Compound, Symmetry, Case, Functional, Remark, Result
trigonal InGa3Se4, "P3m1, no. 156", -, HSE06+D3(BJ), -, calculated maximum gap around the Fermi energy 1.433 eV; calculated energy of the lowest unoccupied state relative to the highest occupied state 1.433 eV
monoclinic Mg2Ga3AlO8, "Cm, no. 8", -, HSE06@PBE, -, calculated maximum gap around the Fermi energy 4.336 eV; calculated energy of the lowest unoccupied state relative to the highest occupied state 4.336 eV
PbSiC2, R3m, "neutral Pb-on-Si antisite, under -1% of biaxial strain in the (0001) plane (on the ordered crystal's own axes), 28-atom cell", HSE06@PBE, -, calculated maximum gap around the Fermi energy 1.357 eV; calculated energy of the lowest unoccupied state relative to the highest occupied state 1.357 eV
Sn2SeS3, -, "neutral Se vacancy in a sheet, 36-atom simulation cell", HSE, doubtful: the cell's symmetry or starting geometry may have kept it from a lower structure, calculated maximum gap around the Fermi energy 1.642 eV; calculated energy of the lowest unoccupied state relative to the highest occupied state 0.000 eV; total magnetic moment per cell 2 μB; largest local magnetic moment (spin contribution) 0.073 μB